orthorhombic Cd3STe2(100) surface (Imm2, No. 44), 11.1 Å thin film by SCAN → ionization energy 5.7 eV
tetragonal CoPtNi3(110) surface (I4mm, No. 107), 7.3 Å thin film by DFT-PBEsol → DOS near E_F (about ±0.2 eV) 1.434 states/eV per atom, near-E_F spin polarization -68.40 %, largest on-site spin moment 1.935 μ_B
rhombohedral InGa4AsSb4 (R3m, No. 160), neutral Ga interstitial (Ga_i), 30-atom supercell by DFT-r2SCAN → largest atomic shift in the host crystal 0.192 Å
monoclinic Sb4As2S3 (C2/m, No. 12) by DFT-PBEsol → E_f -0.1 eV per atom
trigonal SrMgZn2Ge2(11-20) surface (P-3m1, No. 164), 10.7 Å thin film by GAM → DOS near E_F (about ±0.2 eV) 0.221 states/eV per atom
orthorhombic Nb3Mo13 (Amm2, No. 38) by DFT-HSE06 → DOS near E_F (about ±0.4 eV) 0.420 states/eV per atom
Pd2SbTe3 (P-3), Bi substituting for Sb, 1 in 6 by MACE-MPA-0 (machine-learned potential) → energy of substitution -0.1 eV
trigonal ScAu2AgGa2(11-20) surface (P-3m1, No. 164), 8.9 Å thin film by DFT (LDA) (remark: doubtful: it includes the strain energy of another functional's geometry) → surface energy γ 1.4 J m⁻²